[BEEF-vdW] NbMoAuAl₅ [Pmm2]: formation energy per atom = -0.3 eV atom⁻¹
[HSE06 hybrid DFT] HgInAs [C2/m], +2.4% uniaxial strain along [001]: density of states within about 0.2 eV of the Fermi energy = 0.316 states/eV per atom